Calculated properties

Within DFT (r2SCAN), ScMnCu4Zn2 (space group P4/mmm) is found to have a field gradient Vzz (Sc) of -0.35 ×10²¹ V/m², a field gradient's asymmetry (Sc) of 0.00, a quadrupole coupling size (Sc) of 1.85 MHz, a highest NQR line (Sc) of 0.396 MHz, a field gradient Vzz (Mn) of 1.09 ×10²¹ V/m² and a field gradient's asymmetry (Mn) of 0.00. C6H20N2O9Pt (space group P-1) was studied in r2SCAN+rVV10, where its distance to the next valence band equals 0.05 eV. The 193Ir Mössbauer spectrum of Ir3Ga2B (space group Pmm2) was studied in DFT (r2SCAN), where its mean isomer shift against Ir metal equals -0.64 mm/s. MgNi2O4 (space group Cm) was studied in hybrid DFT (HSE06), where its calculated least direct gap equals 1.78 eV. Within DFT (r2SCAN), La2RuSi (space group Amm2) is found to have a nearest neighbours (Ru–Si) of 2.46 Å, a nearest neighbours (La–Ru) of 3.01 Å and a nearest neighbours (La–Si) of 3.09 Å. Fr2Np2S5 (space group Cmce) was studied in r2SCAN+rVV10, where its volume equals 28.1 Å³/atom. C14H14IMnO6 (space group P2_1) was studied in r2SCAN+rVV10, where its net moment equals 0.00 μB/atom. Na4UZr3Te8 (space group R-3m) was studied in r2SCAN+rVV10, where its nearest neighbours (Zr–Te) equals 2.96 Å, its nearest neighbours (Na–Te) equals 3.07 Å and its nearest neighbours (U–Te) equals 3.08 Å. MoSi2-type HfPd2 was studied in DFT (r2SCAN), where its colour CIELAB (L*) equals 67, its colour CIELAB (a*) equals 2, its colour CIELAB (b*) equals 0.00 and its colour CIELAB (C*) equals 2. Within DFT (r2SCAN), Ru5RhAl6 (space group Cmmm) is found to have a reflectance (450 nm) of 36 %, a reflectance (550 nm) of 28 %, a reflectance (633 nm) of 42 % and a reflectance (650 nm) of 49 %. Within DFT (r2SCAN), calcium zirconium sulfide (space group Pnma) is found to have a distance to the next valence band of 0.00 eV. La4SiSbSe2 (space group P2/m) was studied in r2SCAN+rVV10, where its energy of formation equals -1.73 eV/atom.